Q: What does HSE06 give for neutral interstitial H (Hᵢ) in pyrite-type SnN₂ (24-atom cell)?
A: The calculated widest gap in the density of states around E_F is 1.300 eV and the calculated electronic gap between occupied and empty levels is 0.000 eV.

Task: estimate the r²SCAN result for the (001) surface plane of IrBaGe [P2₁3, #198] (10.1 Å film).
Answer: average nearest-neighbor distance 2.604 Å, vertical distance between the film's topmost and bottommost nuclei 9.000 Å and shortest interatomic distance 2.323 Å

Q: What does vdW-DF-cx give for a (111)-cut slab of Zn₂Pd₆B (about 9 Å thick (on the ordered crystal's own axes), with Pt for the outermost Pd)?
A: The work function Φ is 5.40 eV.

Task: estimate the HSE06 result for the (100) surface plane of AgAuBaGe₂ [I4̄m2, #119] (4.6 Å film).
Answer: work function Φ 3.15 eV

Q: What does r2SCAN+rVV10 give for a free-standing 2D crystal of RhTeCl [C2/m, #12] (1 layer)?
A: The directionally averaged hole effective mass (harmonic mean) is 4.872 m0.

Q: What does BEEF-vdW give for the (001) surface plane of FeNi [I4₁/amd, #141] (12.4 Å film) (remark: doubtful: it includes the strain energy of another functional's geometry)?
A: The E_surf is 2.21 J/m2.

Q: What does r²SCAN give for Rh₆SrSb₃As [P6̄m2, #187]?
A: The unit-cell parameter a is 7.514 Å and the c is 3.988 Å.

Q: What does HSE06 give for the (110) surface of Rh5Pt3 [P4/mmm] (9.6 Å film) (remark: doubtful: it includes the strain energy of another functional's geometry)?
A: The E_surf is 2.44 J/m2.

Q: What does HSE06 give for a neutral Hf monovacancy (VHf) in Hf₆O [R3̄, #148] (28-atom cell, O-rich) (remark: doubtful: it includes the strain energy of another functional's geometry)?
A: The E_form is 2.25 eV.

Task: estimate the PBEsol result for the (100) surface plane of Cu₃Ni₄ [I4/mmm, #139] (3.7 Å film).
Answer: work function Φ 4.58 eV

Task: estimate the r2SCAN+D4+SOC result for the (101) surface plane of Ga₂CuTe₄ [I4̄2m, #121] (15.5 Å film).
Answer: work function Φ 5.30 eV

Q: What does PBEsol give for the (110) surface plane of Ag₈Y [I4/mmm, #139] (12.4 Å film)?
A: The E_surf is 1.03 J/m2.

Q: What does PBEsol give for the (100) surface plane of AuScY₂ [Imm2, #44] (3.6 Å film)?
A: The work function Φ is 3.03 eV.

Q: What does rVV10 give for Ca at the Sn position (CaSn) in 1T-tin diselenide [P3̄m1, #164] (1 in 9)?
A: The substitutional energy is -1.44 eV.

Q: What does PET-OMat-S (machine-learned potential) give for the (100) surface plane of MoTi [Pmmn, #59] (8.9 Å film)?
A: The E_surf is 2.03 J/m2.

Task: estimate the PBEsol result for the (010) surface of Cd4HgS3Se2 [R3m] (4.2 Å film).
Answer: E_surf 0.28 J/m2